DFT results

transition-state theory on ωB97M-V//PBE0-D3(BJ) run on gas-phase reaction BH2(iPr) → BH3 + propene (remark: not checked against measurements; the saddle lies below the separated products) finished: log10 of the high-pressure-limit unimolecular rate constant k∞ in s⁻¹ at 200 °C = 3.7, log10 of the high-pressure-limit unimolecular rate constant k∞ in s⁻¹ at 300 °C = 5.9, log10 of the high-pressure-limit unimolecular rate constant k∞ in s⁻¹ at 400 °C = 7.0
HSE06 + Boltzmann transport with a constant mean free path run on full-Heusler Ni2HfSn (space group Fm-3m), r2SCAN structure (remark: the same calculation in r2SCAN missed its lab check) finished: ordinary Hall coefficient for ωcτ ≪ 1 at 295 K (RH < 0 for electrons) = 3.76 ×10⁻¹⁰ m³/C
ωB97X-D3(BJ) run on gaseous InMe2(NC4H8), name: dimethyl(pyrrolidino)indium finished: In–C distance (center to ligand) = 2.138 Å, In–N distance = 2.019 Å, C–In–C interatomic angle = 133 °, C–In–N interatomic angle = 113 °
B2GP-PLYP-D3(BJ)//ωB97X-D3(BJ) run on the gas-phase dissociative ionization e⁻ + YCl2Br → YClBr + Cl⁺ + 2 e⁻ (remark: not checked against measurements) finished: thermochemical threshold at 0 K = 18.11 eV
rev-vdW-DF2 run on the reaction WOF4* + Si* → WOF3* + SiF* on W(110) (remark: this method puts whole depositions too far uphill) finished: reaction energy relative to isolated adsorbed species, without coadsorbate interactions = -1.07 eV
r2SCAN run on a-InGaZnO (In:Ga:Zn = 3:2:1), O atom (of a hydroxyl; neighbours In at 2.10 Å (which has 5 O), Zn at 2.17 Å (5 O), In at 2.41 Å (4 O); H at 0.979 Å; 0.98 Å from the defect) at interstitial H (charge -1; as a hydroxyl; nearest metals Zn at 2.3 Å, In at 2.5 Å, Ga at 2.6 Å, In at 2.8 Å and In at 3.4 Å) (remark: not checked against measurements; a learned potential made the glass; it may ionize in a larger cell; metals trap two of the electrons, and in HSE06 such forms are almost never as stable as charge +1; without the cell's charged background, about 0.2 eV higher per unit of positive charge; with the core hole its sign may differ) finished: initial-state contribution to the O 1s binding energy shift from the average over O atoms in the defect-free film = 0.61 eV, initial-state O 1s core-level shift (CLS) from the same atom's binding energy in the pristine structure = 0.98 eV
r2SCAN+rVV10 run on SiO2(101) (α-cristobalite, 4.9 F/nm²), etch step (*O)SiF3 + H2O(g) → *OH + SiF3(OH)(g) (H2O breaking the last Si-O back bond; once the site has reacted with 2 HF), supercell cross-section 1.63 nm² finished: ZPE correction to Ea (adsorbed state → TS) = -0.09 eV, change in zero-point energy from the separated reactants to the transition state = 0.00 eV, zero-point vibrational energy (ZPVE) correction to the pre-reaction adsorption energy = 0.09 eV, ZPE(separated products) − ZPE(separated reactants) = 0.03 eV
LAK run on tantalum nitride (Ta2N) (space group P-3m1), r2SCAN-optimized geometry finished: product of bulk resistivity and electron mean free path for current along a, with constant mean free path = 11.5 ×10⁻¹⁶ Ω m², resistivity–mean free path product for transport along c, constant-λ approximation = 7.23 ×10⁻¹⁶ Ω m², resistivity times electron mean free path (same λ for all states, from the directional mean of the conductivity) = 9.63 ×10⁻¹⁶ Ω m²
r2SCAN run on Zr (space group P6_3/mmc), migration of the zirconium vacancy, diffusion of a constituent element finished: activation energy for diffusion including vacancy formation, thermal equilibrium vacancies = 2.96 eV
HISS run on H interstitial defect in a low-density amorphous InGaZnO4 network (5.53 g cm⁻³), 168-atom model no. 5, EF = E_CBM, chemical potential from ½H2 (remark: a learned potential made the glass; not checked against measurements; includes a lasting rearrangement of the glass) finished: defect formation energy at the lowest-energy site (q = -1, OH beside two trapped electrons) = -0.74 eV
HSE06 on r2SCAN+rVV10 geometries run on a free-standing (001) film of 6 cation layers cut from tetragonal (P42/nmc) ZrO2, indexed on a 3.6 × 3.6 × 5.2 Å cell, with 1 NH3 taken up on each face per 26 Å² cell (remark: not checked against measurements; the film left that phase as it relaxed, and what it became depends on the search) finished: surface excess energy per unit area relative to the parent crystal and gaseous NH3 at 0 K, averaged over both sides = 0.722 J/m2, relative energy ΔE taking the bulk m-phase (P21/c) and isolated NH3 at 0 K as zero = 289.4 meV per cation, binding energy per adsorbed NH3 relative to the pristine film (negative for favorable binding) = -0.889 eV
rev-vdW-DF2 run on SiHCl2/CoSi2(111) (Si termination, CH2CHCH2 precoverage 6.3 nm⁻²), cell cross-section 1.12 nm^2 (remark: this method missed its lab check on clean surfaces; the surface itself rearranges; an adsorbed state may be short-lived; the search may have missed a lower arrangement of the layer) finished: formation energy referenced to gas-phase HCl, SiH4 and H2 = -0.45 eV
ωB97M-V/SMD//B3LYP-D4 run on intermediate in the aqueous cleavage of the Si-H bond of Si(SiH3)3-H (a cluster model of silicon) by water, 3 further explicit waters, in pure water, associative path; at this point: adduct finished: Wiberg bond index of the Si–H bond to the leaving group = 0.70, q_IAO(central Si) = 0.24 e, IAO charge q(H) of the leaving atom = -0.28 e, Si–O Wiberg index for the newly created bond = 0.32
ωB97X-D3(BJ) run on gas-phase reaction HfCpCl3 + SiH3OSiOSiH3 → Hf(SiCl(OSiH3)2)CpCl2, second reactant: a molecular model of a twofold Si, which is a silylene; surface modeled: silica finished: length of the first reactant's hafnium–chlorine bond undergoing reaction = 2.35 Å, Hf-Cl Mayer BO (reacting bond, reactant 1) = 1.10, Hirshfeld atomic charge on hafnium in reactant 1 = 0.56 e
rev-vdW-DF2 run on CO2 adsorbed on TiN(111), with a full layer of O in the places of the next N, and H on one O in three, coverage 1.08 per nm², intact (remark: not checked against measurements; an idealized termination) finished: adsorption energy, defined as E(adsorbate/surface) − E(surface) − E(free adsorbate) = -0.37 eV
scalar-relativistic LDA run on isolated neutral P–Ar atom pair, lowest-lying state found, unrestricted orbitals (remark: unlike r2SCAN's) finished: net number of unpaired electrons at 0.15 Å = 1, net number of unpaired electrons at 0.9 Å = 1
PBE0-D3(BJ)//ωB97X-D3(BJ) run on SbBr2⁻ formation by electron attachment to gas-phase SbBr3 with loss of a neutral bromine atom (remark: not checked against measurements; a ground state's spin is unsure) finished: thermochemical threshold at 0 K = 0.80 eV
PBE0-D3(BJ)/SMD//B3LYP-D4 run on the aqueous cleavage of the Ga-O bond of [Ga(OH)3-OSi(OH)3]⁻ (a cluster model of a silicate of Ga) by HF2⁻, 3 further explicit waters, etchant at 1 mol/L, a path on which the metal first binds the new group (remark: this method missed its lab check; continuum solvation is poor at so high a charge; includes the metal's uptake of water; the metal may hold too few waters; forms with a further bridge, which can be much lower, were left out) finished: free energy of the product complex with respect to the isolated reactants at 25 °C = 4.2 kJ mol⁻¹
r2SCAN ΔSCF on r2SCAN+rVV10 geometries run on Mo(110) with half a monolayer of O adsorbed at three-fold hollows in a (2×1) pattern, surface Mo atom (bonded to O and 10 Mo, and to O of the adsorbate; 1.1 Å below the adsorbate-free surface's top heavy atom; one of 3 alike) beside intact adsorbed RuO4, adsorbed at an areal density of 0.89/nm² (remark: its lab check passed, but had no case like this; partly dissociated, with a bond stretched by over 18%; at best metastable, as a reacted form is lower; a bond of the surface opens) finished: EB(Mo 3d5/2) (EF = 0, calibrated to one experimental line) = 228.25 eV, Mo 3d5/2 relative binding energy (substrate line set to zero) = 0.35 eV, Mo 3d5/2 core-level shift excluding final-state screening, relative to the same line of the substrate = 0.51 eV, Mo 3d5/2 final-state shift vs. the substrate line = -0.16 eV
HSE06 run on 4H-SiC (space group P6_3mc), silicon-site vacancy, 4H polytype, charge -3, spin 1/2, on the quasi-cubic site of Si, about Cs symmetry, nucleus: Si with 4 C at 1.84 to 1.90 Å, 1.84 Å from the atom with the most spin (remark: the isotropic part lacks core polarization) finished: Fermi-contact hyperfine coupling a for silicon-29 = 31.2 MHz, b(²⁹Si) (A∥ = a + 2b) = 0.99 MHz
r2SCAN run on amorphous InGaO_x (In/Ga = 1/1), Ga atom (neighbours O at 1.82, 1.84, 1.86 and 1.89 Å; nearest metal Ga at 2.82 Å; 2.3 Å from the defect) at interstitial H (charge 0; as H on metal; nearest metals In at 1.9 Å, Ga at 2.3 Å, In at 2.5 Å, Ga at 2.9 Å and In at 3.1 Å) (remark: a learned potential made the glass; the structure isn't a minimum in HSE06; this form is never the stable one in HSE06) finished: atomic s spin population ρs in the PAW sphere = -0.003 electrons, p-projected spin density integrated over the atomic PAW sphere = -0.006 electrons, d-orbital spin population in the atom's PAW sphere = 0.000 electrons
PBE0-D3(BJ)//ωB97X-D3(BJ) run on the gas-phase dissociation Co(C2Me2)(CO)(NO) → Co(CO)(NO) + MeC≡CMe, C2Me2: 2-butyne (remark: not checked against measurements) finished: 0 K bond dissociation energy = 1.72 eV
rev-vdW-DF2 run on reaction 3/4 WSi2(s) + WOF4(g) → 1/2 SiO2(s) + 7/4 W(s) + SiF4(g) (remark: this method missed its lab check, putting depositions too far uphill) finished: ΔE_elec of reaction = -4.08 eV, reaction free energy at 200 °C with each gas at 1 bar = -3.86 eV, reaction free energy at 300 °C with each gas at 1 bar = -3.82 eV, reaction free energy at 400 °C with each gas at 1 bar = -3.79 eV
transition-state theory on HSE06-D3(BJ)//r2SCAN+rVV10 run on amorphous HfO2 film surface with an areal OH density of 6.7/nm², reaction Ru(tmm)(CO)3 → Ru(tmm)(CO)2* + CO (Ru(tmm)(CO)3 = tricarbonyl(trimethylenemethane)ruthenium) at a full inhibitor layer of (dimethylamino)trimethylsilane (bound by SiMe3(NMe2) + H* → SiC3H9* + C2H7N; 2.5 per nm²), in-plane cell area 1.19 nm², pressure of the gas 10 Pa (remark: not checked against measurements; a higher saddle may lie on the way; an unconfirmed saddle; one patch of a glass that a learned potential made; the separated products may be too high; with estimated vibrations) finished: base-10 logarithm of the per-site net rate in s⁻¹ at 150 °C, assuming no competing reactions = -28.9, base-10 logarithm of the per-site net rate in s⁻¹ at 250 °C, assuming no competing reactions = -23.5, base-10 logarithm of the per-site net rate in s⁻¹ at 350 °C, assuming no competing reactions = -19.8
r2SCAN run on gallium nitride (GaN) (space group P6_3mc), B_Ga at a perfect a-type screw dislocation in the basal plane, Burgers vector 1/3⟨11-20⟩, line along ⟨11-20⟩, core structure: shuffle set, in the middle of a six-membered ring, one defect per 12.7 Å of line finished: nearest-neighbor distance of B at the dislocation core, charge state 0 = 1.46 Å, Loewdin partial charge of the boron atom at the dislocation core, for overall defect charge 0 = 0.41 e, distance r from the core center, most stable site, charge state 0 = 2.2 Å, Voronoi excess volume, before segregation, of its most favourable core site at charge 0 = 0.2 %
transition-state theory on rev-vdW-DF2//r2SCAN+rVV10 run on β-Si3N4(0001) with 6.0 OH and 6.0 NH per nm², carrying the product of O-H* + Ru(EtCp)2 → O-Ru(EtCp)* + EtCpH, reaction Ru(EtCp)* + H2 → RuH(EtCp)* + H* (with that H on an atom that held the fragment), in-plane cell area 1.50 nm², pressure of the gas 10 Pa (remark: not checked against measurements; includes a rearrangement of the surface; the slab has a lower form) finished: Arrhenius activation energy of the reaction from the adsorbed state at 250 °C = 0.98 eV, log k (base 10, k in s⁻¹) for the surface reaction from the adsorbed state at 250 °C = 3.3, log10(forward TOF / s⁻¹) at 250 °C, without the back reaction = -3.6
B2GP-PLYP-D3(BJ)//ωB97X-D3(BJ) run on gaseous Rh(OAc)2, name: bis(acetato)rhodium (remark: not checked against measurements; a ground state's spin is unsure) finished: adiabatic ionisation energy = 8.52 eV
r2SCAN+rVV10 run on (11-20) slab in vacuum with 10 cation layers cleaved from bulk wurtzite ZnO (space group P6_3mc), 3 HF adsorbed on each surface per 29 Å² cell (remark: not checked against measurements) finished: ⟨M–OH⟩ bond length for surface OH shared by 3 metal centers = 2.02 Å, average Bader charge of surface OH bonded to 3 cations = -0.62 e, ⟨M–H2O⟩ bond length for surface H2O on 1 metal center = 1.97 Å, mean QTAIM charge of surface H2O with 1 nearest-neighbour cation = 0.09 e
r2SCAN ΔSCF on r2SCAN+rVV10 geometries run on Cu(111) (clean surface), surface Cu atom (bonded to 9 Cu, and to Mo of the adsorbate; 0.2 Å below the adsorbate-free surface's top heavy atom) beside intact adsorbed MoCl5, adsorbed at an areal density of 1.14/nm² (remark: its lab check passed, but had no case like this) finished: Cu 2p3/2 core-level shift excluding final-state screening, relative to the same line of the substrate = -0.06 eV
ωB97M-V/SMD//B3LYP-D4 run on second transition state in the aqueous cleavage of the Si-Cl bond of SiH3-Cl by acid hydrolysis with H3O⁺, 3 further explicit waters, etchant at 1 mol/L, associative path; at this point: Si-Cl breaks and H transfer finished: Wiberg bond index of the Si–Cl bond to the leaving group = 0.24, q_IAO(central Si) = 0.94 e, IAO charge q(Cl) of the leaving atom = -0.67 e
r2SCAN+rVV10//rev-vdW-DF2 run on reaction RuO(EtCp)* → RuO* + (EtCp)* on Ru(10-15) (remark: this method puts whole depositions too far uphill) finished: reaction energy relative to isolated adsorbed species, without coadsorbate interactions = -0.37 eV
r2SCAN+rVV10 run on Re(0001) with a terrace O coverage of 1.0 nm⁻², etch step *ReO + *O → ReO2(g) (the Re is an adatom, and takes O from the terrace), 1.05 nm^2 surface supercell finished: qTS(O) of the reacting atom (Bader) = -1.09 e